First-principles data

## orthorhombic Mg$_3$Nb$_2$O$_8$ in No. 64, W$_{\mathrm{Nb}}$ center
DD-RSH-CAM results
ε(1+/0) − E$_v$: 5.26 eV
E$_c$ − ε(1+/0): 2.69 eV
ε(0/1-) − E$_v$: 6.56 eV
E$_c$ − ε(0/1-): 1.39 eV
ε(1-/2-) − E$_v$: 6.95 eV
E$_c$ − ε(1-/2-): 1.00 eV

## monoclinic Sr$_9$Cu$_2$Zn$_4$O$_{14}$ in No. 12, Al$_{\mathrm{Zn}}$ center, site 4i at 0.39 0 0.8
hybrid DFT (HSE06) results
ε(1+/1-) − E$_v$: 3.37 eV
E$_c$ − ε(1+/1-): 0.27 eV

## monoclinic Ag$_2$Al$_2$TeSe$_3$ in No. 5, Fe$_{\mathrm{Al}}$ center
DD-RSH-CAM results
ε(0/1-) − E$_v$: 0.87 eV
E$_c$ − ε(0/1-): 1.84 eV

## tetragonal Al$_2$Sn(BO$_3$)$_2$F$_2$ in No. 141, In$_{\mathrm{Sn}}$ center
r²SCAN with HSE06 band edges results
ε(1+/0) − E$_v$: 0.67 eV
E$_c$ − ε(1+/0): 4.67 eV
ε(0/1-) − E$_v$: 2.42 eV
E$_c$ − ε(0/1-): 2.91 eV

## orthorhombic SrMgSi in No. 62, P$_{\mathrm{Si}}$ center
r²SCAN with HSE06 band edges results
ε(1+/0) − E$_v$: 0.35 eV
E$_c$ − ε(1+/0): 0.01 eV

## chalcopyrite CuBSe$_2$, F$_{\mathrm{Se}}$ center
r²SCAN with HSE06 band edges results
ε(1+/1-) − E$_v$: 1.03 eV
E$_c$ − ε(1+/1-): 1.36 eV
ε(1-/2-) − E$_v$: 2.12 eV
E$_c$ − ε(1-/2-): 0.28 eV

## rhombohedral Y$_6$WO$_{12}$ in No. 148, Nb$_{\mathrm{W}}$ center
r²SCAN with HSE06 band edges results
ε(0/1-) − E$_v$: 0.98 eV
E$_c$ − ε(0/1-): 3.55 eV

## monoclinic GeTa$_2$O$_6$ in No. 9, V$_{\mathrm{O}}$ center, site 4a at 0.42 0.42 0.08
r²SCAN with HSE06 band edges results
ε(2+/1+) − E$_v$: 2.10 eV
E$_c$ − ε(2+/1+): 1.20 eV
ε(1+/0) − E$_v$: 2.23 eV
E$_c$ − ε(1+/0): 1.06 eV

## sinoite (disilicon dinitride oxide), B$_{\mathrm{Si}}$–P$_{\mathrm{Si}}$ center
hybrid DFT (HSE06) results
ε(1+/0) − E$_v$: 0.25 eV
E$_c$ − ε(1+/0): 6.35 eV
ε(0/2-) − E$_v$: 5.28 eV
E$_c$ − ε(0/2-): 1.32 eV

## gamma-tin nitride, Sb$_{\mathrm{Sn}}$ center, site 16d at 0.5 0.5 0.5
hybrid DFT (HSE06) results
ε(1+/0) − E$_v$: 1.64 eV
E$_c$ − ε(1+/0): 0.00 eV

## monoclinic ordered MgTe$_{0.5}$Se$_{0.5}$ in No. 8, H$_{\mathrm{i}}$ center
hybrid DFT (HSE06) results
ε(1+/1-) − E$_v$: 1.32 eV
E$_c$ − ε(1+/1-): 1.69 eV

## hexagonal BaGa(BO$_3$)F$_2$ in No. 176, Be$_{\mathrm{B}}$ center
hybrid DFT (HSE06) results
ε(0/1-) − E$_v$: 1.39 eV
E$_c$ − ε(0/1-): 5.82 eV

## rhombohedral CdAlSbTe in No. 160, In$_{\mathrm{Cd}}$ center
r²SCAN+rVV10 with HSE06 band edges results
remark: further charges may be stable
ε(1+/1-) − E$_v$: 1.51 eV
E$_c$ − ε(1+/1-): 0.27 eV

## monoclinic Rb$_2$Na$_3$ReO$_6$ in No. 12, Na$_{\mathrm{i}}$ center
hybrid DFT (HSE06) results
remark: further charges may be stable
ε(1+/0) − E$_v$: 2.90 eV
E$_c$ − ε(1+/0): 0.64 eV

## Ca6HfO8 in Fm-3m, O vacancy, site 24e at 0.22 0 0
r²SCAN with HSE06 band edges results
remark: further charges may be stable
ε(2+/1+) − E$_v$: 2.75 eV
E$_c$ − ε(2+/1+): 3.10 eV
ε(1+/0) − E$_v$: 4.22 eV
E$_c$ − ε(1+/0): 1.62 eV

## orthorhombic Zn$_2$AlO$_2$N in No. 36, In$_{\mathrm{Zn}}$ center
hybrid DFT (HSE06) results
remark: further charges may be stable
ε(1+/0) − E$_v$: 3.26 eV
E$_c$ − ε(1+/0): 0.05 eV

## scheelite-type calcium molybdate in No. 88, Li$_{\mathrm{Ca}}$ center
hybrid DFT (HSE06) results
ε(1+/1-) − E$_v$: 1.07 eV
E$_c$ − ε(1+/1-): 3.99 eV

## Cu2MgSnTe4 in I-4, Nd on the Cu site, site 2c at 0 0.5 0.25
r²SCAN+rVV10 with HSE06 band edges results
remark: further charges may be stable; 4f levels left out
ε(2+/1+) − E$_v$: 0.36 eV
E$_c$ − ε(2+/1+): 0.35 eV
ε(1+/0) − E$_v$: 0.39 eV
E$_c$ − ε(1+/0): 0.32 eV

## hexagonal cadmium sulfide (CdS) in No. 186, Ag$_{\mathrm{Cd}}$ center, site 2b at 1/3 2/3 0.83
hybrid DFT (HSE06) results
remark: further charges may be stable
ε(0/1-) − E$_v$: 0.62 eV
E$_c$ − ε(0/1-): 1.55 eV

## cotunnite HfO2 in Pnma, C on O's site, site 4c at 0.48 0.25 0.84
DD-RSH-CAM results
remark: further charges may be stable
ε(1-/2-) − E$_v$: 3.62 eV
E$_c$ − ε(1-/2-): 2.05 eV

## 3R-LaCuO$_2$, F$_{\mathrm{O}}$ center
r²SCAN with HSE06 band edges results
ε(1+/0) − E$_v$: 2.76 eV
E$_c$ − ε(1+/0): 1.11 eV
ε(0/1-) − E$_v$: 2.76 eV
E$_c$ − ε(0/1-): 1.11 eV

## monoclinic Lu$_2$O$_2$(O$_2$) in No. 12, Cl$_{\mathrm{O}}$ center, site 4i at 0.4 0 0.55
r²SCAN with HSE06 band edges results
ε(1+/0) − E$_v$: 2.30 eV
E$_c$ − ε(1+/0): 3.63 eV
ε(0/1-) − E$_v$: 2.92 eV
E$_c$ − ε(0/1-): 3.01 eV

## 4H-silicon carbide, O$_{\mathrm{i}}$ center
hybrid DFT (HSE06) results
ε(1+/0) − E$_v$: 0.37 eV
E$_c$ − ε(1+/0): 2.77 eV
ε(0/2-) − E$_v$: 2.49 eV
E$_c$ − ε(0/2-): 0.65 eV

## orthorhombic Ba$_2$YGaTe$_5$ in No. 36, Mg$_{\mathrm{Ga}}$ center
hybrid DFT (HSE06) results
remark: further charges may be stable
ε(1+/1-) − E$_v$: 0.14 eV
E$_c$ − ε(1+/1-): 0.94 eV

## breyite (calcium metasilicate), V$_{\mathrm{O}}$ center, site 2i at 0.41 0.38 0.41
DD-RSH-CAM results
remark: further charges may be stable
ε(2+/0) − E$_v$: 4.97 eV
E$_c$ − ε(2+/0): 3.90 eV

## monoclinic ordered Hf$_{0.5}$Zr$_{0.5}$O$_2$ in No. 7, W$_{\mathrm{Hf}}$–Y$_{\mathrm{Zr}}$ center, an ordered alloy
DFT (r2SCAN) results
remark: some electrons of W_Hf–Y_Zr(-5) may be the host's own; some electrons of W_Hf–Y_Zr(-7) may be the host's own; W_Hf–Y_Zr(-7) may not be converged
ε(5-/7-) − E$_v$: 4.71 eV

## orthorhombic Cs$_2$RbInP$_2$ in No. 72, V$_{\mathrm{In}}$ center
r²SCAN+rVV10 with HSE06 band edges results
ε(3+/2+) − E$_v$: 0.12 eV
E$_c$ − ε(3+/2+): 1.44 eV
ε(2+/1+) − E$_v$: 0.56 eV
E$_c$ − ε(2+/1+): 1.00 eV
ε(2-/3-) − E$_v$: 1.41 eV
E$_c$ − ε(2-/3-): 0.15 eV

## orthorhombic SrAl$_2$Se$_4$ in No. 66, Si$_{\mathrm{Al}}$ center
hybrid DFT (HSE06) results
remark: further charges may be stable
ε(1+/1-) − E$_v$: 2.87 eV
E$_c$ − ε(1+/1-): 1.23 eV
ε(1-/3-) − E$_v$: 3.74 eV
E$_c$ − ε(1-/3-): 0.36 eV

## triclinic C$_{17}$H$_{15}$N$_3$O$_4$S in No. 2, Cl$_{\mathrm{O}}$ center, site 2i at 0.48 0.56 0.74
hybrid DFT (HSE06) results
ε(1+/0) − E$_v$: 0.37 eV
E$_c$ − ε(1+/0): 2.56 eV
ε(0/1-) − E$_v$: 2.84 eV
E$_c$ − ε(0/1-): 0.10 eV

## monoclinic Sr$_2$YAg$_5$S$_6$ in No. 12, Zr$_{\mathrm{Y}}$ center
r²SCAN with HSE06 band edges results
remark: further charges may be stable
ε(1+/0) − E$_v$: 1.56 eV
E$_c$ − ε(1+/0): 0.73 eV

## MgZnO2 in P3m1, F on O's site, site 1a at 0 0 0.61
hybrid DFT (HSE06) results
ε(1+/0) − E$_v$: 3.46 eV
E$_c$ − ε(1+/0): 0.08 eV

## orthorhombic YGaS$_3$ in No. 40, Mg$_{\mathrm{Y}}$ center
DD-RSH-CAM results
remark: further charges may be stable
ε(1+/1-) − E$_v$: 0.93 eV
E$_c$ − ε(1+/1-): 2.63 eV